monoclinic As2Ba4NPZn2 in Pm, No. 6, -0.5% biaxial strain in the (001) plane by r2SCAN (remark: doubtful) => effective mass of electrons 0.34 m_e
monoclinic BeCdHgS4Zn in Cm, No. 8 by r2SCAN => effective mass of electrons 0.18 m_e
monoclinic ordered Mg0.75Zn0.25Ge2O5 in Pm, No. 6 by r2SCAN => effective mass of electrons 0.31 m_e
scheelite LuO4V, +2.25% shear strain between [001] and [100] by r2SCAN => effective mass of electrons 2.26 m_e
BaTiS3 in P3m1 by LAK => effective mass of electrons 1.22 m_e
C10H6S2 in P-1, at 0.5 GPa by r²SCAN+D3(BJ)-ATM => effective mass of electrons 1.40 m_e
C28H30O2S2 in P-1 by r²SCAN+D3(BJ) => effective mass of electrons 1.80 m_e
tetragonal Mg2O8STe in P-4m2, No. 115 by r2SCAN => effective mass of electrons 1.03 m_e
SnGeSc4S8 in R3m by LDA => effective mass of electrons 0.86 m_e
trigonal PbSe6Zn5 in P3m1, No. 156, on the lattice of PbZn5S6 by r²SCAN+D3(BJ) => effective mass of electrons 0.69 m_e
monoclinic CdMnTe2 in Cm, No. 8 by PBEsol => effective mass of electrons 1.22 m_e
triclinic C5H13N3O3 in P-1, No. 2, +1% biaxial strain in the (001) plane by rev-vdW-DF2 (remark: doubtful) => effective mass of electrons 6.33 m_e
CsSrCaO6Br in R3 by PBEsol => effective mass of electrons 0.84 m_e
orthorhombic BaCu2Se2 in Pnma, No. 62, +2.4% biaxial strain in the (001) plane by r2SCAN => effective mass of electrons 0.18 m_e
monoclinic Ca3O8V2 in C2/m, No. 12, -0.75% uniaxial strain along [010] by r2SCAN => effective mass of electrons 2.10 m_e
rhombohedral ordered Cd0.375Zn0.625Te in R3m, No. 160 by MS-PBEl => effective mass of electrons 0.08 m_e
C10F4N4S4 in P21/c by r²SCAN+D3(BJ) => effective mass of electrons 4.75 m_e
triclinic C6H4S4 in P-1, No. 2, at 1.5 GPa by HSE12 (remark: doubtful) => effective mass of electrons 2.06 m_e
Ge3Cl2Br4 in P-3m1, +1.2% biaxial strain in the (0001) plane by r²SCAN+rVV10 (remark: doubtful: the result may have an error that comes from the set-up or the analysis) => effective mass of electrons 0.51 m_e
tetragonal MgO6Sn5 in P4mm, No. 99, +2% biaxial strain in the (001) plane by r²SCAN+D3(BJ) => effective mass of electrons 0.37 m_e
tetragonal Cd5OTe4 in I-4m2, No. 119 by mTASK => effective mass of electrons 0.12 m_e
orthorhombic PdS2Tl2 in Cmc21, No. 36, on the lattice of K2PdS2 by r2SCAN (remark: doubtful: the gap is so narrow that the bands may be inverted) => effective mass of electrons 0.60 m_e
CsMg2Hg2As3 in Pmmm by TASK => effective mass of electrons 0.13 m_e
monoclinic ordered CaBiO2I0.25Br0.75 in Cm, No. 8, -1.5% biaxial strain in the (010) plane by r2SCAN (remark: doubtful: the k-points may have missed a band edge, or a crossing of bands) => effective mass of electrons 0.64 m_e